Calculated properties

hydroxylated (-111) surface of monoclinic HfO2 with 2.3 terminal and 2.3 bridging OH groups per nm², surface Hf atom (bonded to 6 O, and to O of the adsorbate; 1.6 Å below the adsorbate-free surface's top heavy atom; one of 2 alike) beside the adsorbed product of the step O-H* + Hf(OMe)4 → O-Hf(OMe)3* + MeOH, adsorption density 0.76 nm⁻²; HSE06 ΔSCF on r2SCAN+rVV10 geometries (remark: its lab check passed, but had no case like this; the product may have lower forms; less sure for a transition metal in a compound); core-level Hf 4f7/2 binding-energy shift (relative to the substrate's own line) 0.18 eV